Computed values

We ran AMSET without the carriers' screening of phonons (r2SCAN's bands fitted to HSE06's, with spin-orbit coupling) on ordered GeAs0.5P1.5 (Pnma) (temperature: 300, bands: hse06, carriers: holes, doping: 19) and found that its 1/τ_POP (holes, pure crystal, 300 K) is 7.1 per ps and its AMSET thermopower at room temperature for 10¹⁹ cm⁻³ hole doping is 350 μV K⁻¹.